DFT results

Crystal  Space group  System  Theory  Remark  Result  experimental value
SrTiO3  P4mm  at 1.5 GPa  GW (G0W0 from PBE)  -  calculated Eg (direct) 3.729 eV  SrTiO3 (cubic perovskite, Pm-3m) at ambient pressure: smallest direct gap = 3.75 eV (Γ-Γ)
Na4Mg2SeS3  Fmm2  uniaxial strain ∥ [010]: +4.5%  DFT (PBEsol)  without LO-TO splitting  highest Γ-point phonon frequency 323 cm-1  -
Mo2GaC MAX phase  P63/mmc  -  r2SCAN meta-GGA  -  average DOS within approximately ±0.2 eV of the Fermi level 0.523 states/eV per atom  -
ordered Mg0.5Zn0.5Se  R3m  -  r2SCAN meta-GGA  doubtful: it includes the strain energy of another functional's geometry  energy difference ΔE with respect to the R-3m phase -163.8 meV atom⁻¹  -